Calculated properties

When a neutral Al interstitial in Sr3NiAl3Ge2 (space group P31m) (27-atom cell, from the pure elements) is calculated with PBEsol, the energy of formation is 0.70 eV.
We ran r²SCAN on neutral C at an interstitial site in Fe3Co2Ni7 (space group Amm2) (24-atom cell, from the pure elements) and found that its energy of formation is 1.01 eV.